ωB97M-V/C-PCM//B3LYP-D4 predicts that the aqueous reaction with reactants SiHF₃ and HOCl and products HCl and SiF₃(OH) (undissociated molecules at 1 mol/L in pure water, no explicit solvent) (remark: checked against only a few measurements) has a ΔG of reaction (25 °C) of -358.4 kJ mol⁻¹.